Computed values

Calculations on the band of the Si-O stretch of OH bonded to Si (mixed with the bend of OH bonded to Si; motion of the slab's own bonds; 5 modes per cell) at the reacting site before the step O-H* + Hf(OEt)4 → O-Hf(OEt)3* + EtOH on α-cristobalite SiO2(101) with 4.9 single silanols per nm² (1.6 nm² cell) with r2SCAN+rVV10 yield a mean internuclear distance r of the bonds taking part in the stretch of 1.630 Å, a Cartesian harmonic force constant k coupling the two atoms along their bond of 26.4 eV/Å² and a band composition (share of the assigned motion) of 51 %.